Formula, Space group, Functional, Result
Al3CuY3, C2/m, DFT-r2SCAN, average partial charge on yttrium by Bader partitioning 1.52 e; average partial charge on copper by Bader partitioning -1.82 e; average partial charge on aluminum by Bader partitioning -0.91 e
Rb3LiPa2S6, C2/m, r²SCAN+rVV10, electron effective mass along a direction 5° from the reciprocal axis c* 2.4 m_0; effective electron mass at 5° to the a direction 4.1 m_0; effective mass of electrons along the crystallographic b axis 4.7 m_0
Rb2N3Br, P4/mbm, r²SCAN+rVV10, heat of formation -0.8 eV/atom
PaCa2K3S6, C2/m, r²SCAN+rVV10, "electron occupation of the 3p subshell per potassium atom 6.0; potassium 3p band centre (filled states only, valence band top at zero) -12.39 eV; electron occupation of the 6d subshell per protactinium atom 2.8; electron occupation of the 5f subshell per protactinium atom 1.7; protactinium 5f band centre (filled states only, valence band top at zero) -0.59 eV; electron occupation of the 3p subshell per sulfur atom 5.0"
Ni5Cu6Zn, Cmmm, DFT-r2SCAN, 3d-projected local density of states at the Fermi level per eV per nickel atom 0.53; 3d-projected local density of states at the Fermi level per eV per copper atom 0.13; 3d-projected local density of states at the Fermi level per eV per zinc atom 0.005
AuCuLa2, Pmc21, DFT-r2SCAN, principal component of the electric field gradient at the copper site -3.97 ×10²¹ V/m²; asymmetry parameter η of the Cu EFG tensor 0.35; size of the Cu NMR quadrupolar coupling C_Q 21.1 MHz; highest pure quadrupole resonance frequency of copper 10.8 MHz
Al2CuZr4, I4mm, DFT-r2SCAN, volume per atom 19 Å³ per atom
La11Y5O24, C2, DFT-HSE06, computed energy band gap 4.6 eV